Computed values

compound, symmetry, functional, remark, result
Ni₂CoGe₆, "P3̄m1, #164", GGA-PBE, -, volume 16 Å3/atom
NbHf₂TiO₈, "Pmmm, #47", LDA, doubtful: the smearing may have much effect on the result, largest atomic spin magnetic moment 0.000 Bohr magnetons
AuAg2In3, Amm2, LDA, -, calculated bandgap energy 0.0 eV
La3Ti2RuO9, P4/mmm, r²SCAN, doubtful: it includes the strain energy of another functional's geometry, ΔH_f -3.1 eV per atom